DFT results

Y2RhZn in P4/mmm, +3% biaxial strain in the (001) plane, other dimensions held
functional: WC
remark: doubtful
Fermi-surface average of v_F: 4.487 10⁵ m/s